Calculated properties

the reaction RuCp2* → Ru(cyclo[CCHCHCHCH])(Cp)* + H* on Ru(0001) was studied in optB88-vdW//rev-vdW-DF2 (remark: this method puts whole depositions too far uphill), where its reaction energy with each species adsorbed separately equals -2.38 eV.

Within rev-vdW-DF2, atomic fluorine adsorbed as a layer on Al/Rh-terminated RhAl(110) (1.01 nm² cell) is found to have a work function at a coverage of 1.0 per nm² of 5.44 eV, a q_Bader per adsorbate (average, 1.0 nm⁻²) of -0.88 e, a work function at a coverage of 4.0 per nm² of 5.74 eV, a q_Bader per adsorbate (average, 4.0 nm⁻²) of -0.84 e, a work function at a coverage of 5.9 per nm² of 6.34 eV and a q_Bader per adsorbate (average, 5.9 nm⁻²) of -0.84 e.

An O atom (neighbours Zn at 1.97 Å (which has 4 O), In at 2.13 Å (5 O), In at 2.22 Å (4 O), In at 2.35 Å (6 O); 2.66 Å from the defect) at an O vacancy (charge 0; the missing O was bonded to 3 In and 1 Ga; nearest metals In at 2.0 Å, In at 2.1 Å, In at 2.3 Å, Ga at 2.6 Å and In at 3.5 Å) in a-In–Ga–Zn–O with cation ratio In:Ga:Zn = 5:1:3 was studied in LAK ΔSCF on r2SCAN geometries (remark: not checked against measurements; a learned potential made the glass; it may ionize in a larger cell), where its O 1s binding energy relative to the average for oxygen in the defect-free film equals -0.16 eV.

Within r2SCAN, a Zn atom (bonded to 4 O and 1 H; to 5 O without the defect; 1.77 Å from the defect) at an O vacancy holding one H (charge -1; as H on metal; the missing O was bonded to 4 Zn; nearest metals Zn at 1.9 Å, Zn at 2.1 Å, Zn at 2.1 Å, Zn at 2.8 Å and Zn at 3.0 Å) in amorphous In-Ga-Zn oxide (In:Ga:Zn = 1:1:4) (remark: not checked against measurements; a learned potential made the glass; it may ionize in a larger cell; metals trap two of the electrons, and in HSE06 such forms are almost never as stable as charge +1; without the cell's charged background, about 0.2 eV higher per unit of positive charge; with the core hole its sign may differ) is found to have a ΔEB(Zn 1s, initial state) with respect to the pristine-film Zn average of 0.43 eV and an initial-state zinc 1s core-electron binding energy minus that of the same atom without the defect of 0.41 eV.

the gas-phase reaction Cd(OEt)2 → CdH(OEt) + MeCHO was studied in transition-state theory on ωB97M-V//PBE0-D3(BJ) (remark: not checked against measurements), where its log10 of the HPL rate constant k∞ in s⁻¹ at 200 °C equals -2.1, its log10 of the HPL rate constant k∞ in s⁻¹ at 300 °C equals 0.6 and its log10 of the HPL rate constant k∞ in s⁻¹ at 400 °C equals 2.5.

Within ωB97X-D3(BJ), the vapor-phase ligand metathesis of GaF3 with Al(C2H5)3 giving Ga(C2H5)F2 and Al(C2H5)2F is found to have a Ga–C internuclear separation for the new bond in the first-listed product of 1.94 Å, a Mayer bond order between the newly bonded Ga and C atoms in the first product of 1.06, a Hirshfeld atomic charge of gallium in product 1 of 0.67 e, an Al-F bond length in the second product (bond formed by the reaction) of 1.67 Å, a MBO of the newly formed Al–F bond in product 2 of 1.06 and a Hirshfeld partial charge q(Al) in the second product of 0.63 e.

Within rev-vdW-DF2//r2SCAN+rVV10, the reaction Mo(CO)5* + H2 → Mo(CO)4(H2)* + CO on β-Si3N4(0001) with 6.0 OH and 6.0 NH per nm², carrying the product of Mo(CO)6 → Mo(CO)5* + CO (1.50 nm² cell) (remark: not checked against measurements; the slab has a lower form) is found to have a reaction energy from the separated reactants to the adsorbed products of 0.84 eV, a ΔE, separated reactants → separated products of 1.02 eV and an energy required to desorb the gaseous product of 0.19 eV.

a (001) superlattice of anatase TiO2 and ZrO2 (3 and 1 cation planes in turn, stress-free, space group C2, the ideal anatase cell's axes a ≤ b, single domain at 0 K and fixed strain) was studied in PBEsol (remark: the same calculation in r2SCAN+rVV10 missed its lab check; the cell is polar, so this may be a frozen ferroelectric's response), where its mean static dielectric constant ε0 equals 50.5, its static permittivity ε⊥ perpendicular to the layers equals 25.1, its a-axis static dielectric constant equals 63.2, its b-axis static k value equals 63.2 and its c-axis static dielectric constant equals 25.2.

a fully strained (unrelaxed in-plane) epitaxial Ti layer on Hf(0001) was studied in RPBE (remark: the same calculation in r2SCAN+rVV10 missed its lab check on wetting; the slab's magnetism may be an artefact), where its energy cost per film atom of growing monolayer 1 from strain-free bulk metal (negative when wetting is favoured) equals 0.14 eV, its energy per atom to add ML 2, referenced to strain-free bulk metal equals 0.12 eV, its energy per atom to add ML 3, referenced to strain-free bulk metal equals 0.15 eV, its surface energy change Δγ at 1 ML, with the film metal referenced to its bulk equals 0.25 J/m2, its Eb per atom at 1 ML vs. free atoms (positive = bound) equals 4.67 eV and its E_buried − E_overlayer per film atom, for the first monolayer under the top substrate layer equals -0.03 eV.

Within r2SCAN, Sb substituting for Si at the B20 CoSi(001)/Ti-terminated TiN(111) coincidence interface (one solute atom per 1.15 nm², matched at 6:15 surface cells, rotated by 0°, TiN strained by 1.5% and -2.4%) (remark: not checked against measurements; an idealized interface, with no sites tried inside the TiN; the host has moments that may be an artifact; the interface was relaxed in a higher electronic state) is found to have a minimum segregation energy over all sites, relative to a substitutional site in bulk CoSi (negative if bound) of -1.40 eV.

Within LDA, wurtzite GaN with Gd on 4.17% of the cation sites (stress-free, one quasi-random Ga46Gd2N48 cell, uniform polarization reversal through the layered hexagonal structure) is found to have a spontaneous polarization Ps (half the switched charge along c) of 133.6 μC cm⁻².

MoO2Br2 adsorbed on clean (001) surface of C54-TiSi2 (1.57 nm² cell) was studied in rev-vdW-DF2//r2SCAN+rVV10 (remark: not checked against measurements; includes a rearrangement of the surface; the slab has a lower form), where its non-dissociative adsorption energy (negative if bound) equals -5.47 eV.

Within r2SCAN, a free-standing 1.9 nm thick (110) film of ruthenium aluminide (Pm-3m) (9 atomic layers, with 7.9 F atoms/nm² adsorbed in an ordered layer on the top face) (remark: not checked against measurements; for the clean film: magnetic here, unlike the bulk, perhaps spuriously) is found to have an adsorption energy per F atom relative to ½ F2 (negative = bound, no ZPE) of -3.74 eV.

The etch step (*O)SiF3 + HCl(g) → *OH + SiClF3(g) (HCl breaking the last Si-O back bond; once the site has reacted with 2 HF) on amorphous SiO2 with 4.1 OH per nm² (at a site where one Si atom starts bonded to F at 1.57, F at 1.57, F at 1.57, O at 1.59 Å, 1.45 nm² cell) was studied in transition-state theory on ωB97M-V//r2SCAN+rVV10 with a CCSD(T) cluster correction (remark: r2SCAN+rVV10 missed its lab check on barriers; one patch of a glass that a learned potential made; one site of one small amorphous model; the surface is metastable, as it has a lower form), where its log10 r (r in s⁻¹ per free site) from the gas phase at 1 Torr, 25 °C equals -17.9, its log10 r (r in s⁻¹ per free site) from the gas phase at 1 Torr, 250 °C equals -9.4, its log10 r (r in s⁻¹ per free site) from the gas phase at 1 Torr, 600 °C equals -4.8, its log10 of the surface reaction rate constant in s⁻¹ at 25 °C, from the adsorbed state equals -15.3, its log10 of the surface reaction rate constant in s⁻¹ at 250 °C, from the adsorbed state equals -3.5 and its log10 of the surface reaction rate constant in s⁻¹ at 600 °C, from the adsorbed state equals 2.7.

the gas-phase reaction AlH(CH3)F → Al(CH3) + HF was studied in optB88-vdW//PBE0-D3(BJ) (remark: the same calculation in ωB97M-V missed its lab check on main-group barriers), where its activation enthalpy ΔH‡ at 298 K, one step equals 300.3 kJ mol⁻¹.

An O atom (bonded to 4 In; 2.87 Å from the defect) at interstitial H (charge -1; as a hydroxyl; nearest metals Ga at 2.3 Å, In at 2.4 Å, In at 2.6 Å, Zn at 2.7 Å and In at 2.7 Å) in a-In–Ga–Zn–O with cation ratio In:Ga:Zn = 4:1:1 was studied in HSE06 on r2SCAN geometries (remark: such values missed their lab check; a learned potential made the glass; metals trap two of the electrons, and in HSE06 such forms are almost never as stable as charge +1), where its oxygen-17 quadrupolar coupling C_Q equals 2.37 MHz.

a shorted MIM capacitor with a wurtzite Al0.67Sc0.33N(0001) dielectric and Ir(110) electrodes (8 cation planes thick, ordered alloy with zigzag chains of the rarer cation, fcc Ir strained to fit the film, abrupt single-domain model) was studied in r2SCAN+rVV10 (remark: not checked against measurements), where its out-of-plane electric field in the film (negative when opposite to the polarization) equals -3.8 MV/cm.

gaseous Nb(OH)4 (name: tetrahydroxoniobium) was studied in binary-encounter-Bethe (BEB) theory on Hartree-Fock orbitals with an ωB97M-V threshold (remark: not checked against measurements; Hartree-Fock's electronic state may differ from DFT's), where its electron collisional ionisation rate coefficient in a Maxwellian plasma with kT_e = 2 eV equals 3.5e-16 m³/s, its electron collisional ionisation rate coefficient in a Maxwellian plasma with kT_e = 3 eV equals 2.1e-15 m³/s, its electron collisional ionisation rate coefficient in a Maxwellian plasma with kT_e = 5 eV equals 1.2e-14 m³/s and its electron collisional ionisation rate coefficient in a Maxwellian plasma with kT_e = 10 eV equals 6.6e-14 m³/s.

A Zn atom (bonded to 5 O; 3.74 Å from the defect) at an O vacancy (charge 0; the missing O was bonded to 1 In, 2 Ga and 1 Zn; nearest metals Ga at 1.5 Å, Zn at 1.7 Å, Ga at 2.4 Å, In at 2.5 Å and In at 3.5 Å) in a-InGaZnO4 (cooling rate 270 K/ps) was studied in r2SCAN (remark: not checked against measurements; a learned potential made the glass; with the core hole its sign may differ), where its ΔEB(Zn 1s, initial state) with respect to the pristine-film Zn average equals -0.13 eV and its initial-state zinc 1s core-electron binding energy minus that of the same atom without the defect equals -0.04 eV.

Within rev-vdW-DF2//r2SCAN+rVV10, MoOCl4 adsorbed on a full inhibitor layer of aniline (bound by aniline + OH* → C6H6N* + H2O; 4.5 per nm²), less one molecule per cell, on a-Al2O3 with a surface OH coverage of 7.2 per nm² (1.11 nm² cell) (remark: not checked against measurements; includes a rearrangement of the surface; one patch of a glass that a learned potential made; the slab has a lower form) is found to have a non-dissociative adsorption energy (negative if bound) of -0.92 eV.

The 12 O atoms (those within 4 Å of the defect) at an O vacancy (charge +2; the missing O was bonded to 1 In, 1 Ga and 1 Zn; nearest metals In at 2.2 Å, Ga at 2.5 Å, Zn at 2.7 Å, Zn at 3.0 Å and Ga at 3.8 Å) in a-In–Ga–Zn–O with cation ratio In:Ga:Zn = 1:3:2 was studied in r2SCAN (remark: not checked against measurements; a learned potential made the glass; includes a lasting rearrangement of the glass; without the cell's charged background, about 0.2 eV higher per unit of positive charge), where its mean initial-state O 1s core-level shift (CLS) in binding energy vs. the same atoms without the defect equals -0.01 eV.

Within ωB97M-V/SMD//B3LYP-D4, the aqueous cleavage of the Si-O bond of Si(OH)2-O in the ring Si(OH)2O(Si(OH)2O)2 (a cluster model of strained SiO2) by HF (3 further explicit waters, etchant at 1 mol/L, associative path) (remark: this method missed its lab check) is found to have an electronic energy change on forming the reactant complex from the isolated reactants of -56.9 kJ mol⁻¹, a TS1 electronic energy relative to infinitely separated reactants (Si-F bond forming, H transferring) of -32.9 kJ mol⁻¹, a ΔE_elec of the intermediate (adduct) vs. separated reactants of -44.1 kJ mol⁻¹, a ΔE(TS2, Si–O cleavage + H transfer) vs. separated reactants of -34.6 kJ mol⁻¹ and an Eel(product complex) − Eel(separated reactants) of -72.1 kJ mol⁻¹.

The ligand transfer F* + Si(CH3)4 → CH3* + SiF(CH3)3, which hands CH3 to a top Ti atom (originally bonded to 4 O and 2 F) on fluorinated anatase TiO2(101), with 10.3 F per nm² (1.16 nm² cell) was studied in r2SCAN+rVV10 (remark: not checked against measurements), where its E_ads before reaction (negative = bound) equals -0.35 eV, its E_rxn, isolated reactants to isolated products equals 0.31 eV, its reaction energy before product desorption, relative to the separated reactants equals -0.07 eV and its ΔE_des of the gaseous product equals 0.37 eV.

Within harmonic transition-state theory on optB88-vdW//rev-vdW-DF2, the reaction Co(tmeda)Cl2* + H* → Co(tmeda)Cl* + HCl* on Al/Co-terminated CoAl(110) (tmeda: tetramethylethylenediamine) (remark: the same calculation in rev-vdW-DF2 missed its lab check on barriers; only an estimate, as no saddle converged) is found to have a log₁₀(k1/s⁻¹), forward step, per site with θ = 1 for each adsorbed reactant, T = 200 °C of -0.6, a log₁₀(k1/s⁻¹), forward step, per site with θ = 1 for each adsorbed reactant, T = 300 °C of 1.8, a log₁₀(k1/s⁻¹), forward step, per site with θ = 1 for each adsorbed reactant, T = 400 °C of 3.5 and a log₁₀(k_−1/s⁻¹), reverse step, per site with θ = 1 for each reacting adsorbate, T = 300 °C of 9.7.